DFT results

formula  system  functional  remark  minimum O(molecule)–Ti(surface) distance [Å]  Δz of the precursor's Ru from the undisturbed layer's top heavy atom, positive above it [Å]  net QTAIM (Bader) charge of the adsorbed species [e]
bare TiN(100) surface  tricarbonyl(trimethylenemethane)ruthenium adsorbed on a full inhibitor layer of 1,3-diisopropylimidazol-2-ylidene (bound by IiPr → C9H15N2* + ½ H2; 1.7 per nm²), 1.78 nm² cell  r2SCAN+rVV10  its electronic state is in doubt  2.45  0.7  -0.11